DFT results

* CH3Cl on the (111) surface of rhodium: rev-vdW-DF2 shortest bond from adsorbate Cl to surface Rh 2.44 Å, longest C-H bond length within the adsorbate 1.10 Å, C-Cl bond length within the adsorbate 1.82 Å